Calculated properties

## Ba3MgO9Sn2 (P-3m1, trigonal)
DFT-r2SCAN results
formation enthalpy: -2.35 eV atom⁻¹

## AlZn2 (I4/mmm, tetragonal)
DFT-r2SCAN results
formation enthalpy: 0.04 eV atom⁻¹

## C14H11Br2N (P21)
r²SCAN+rVV10 results
formation enthalpy: -0.01 eV atom⁻¹

## Na3LiSe2 (P-4m2)
DFT-r2SCAN results
formation enthalpy: -1.27 eV atom⁻¹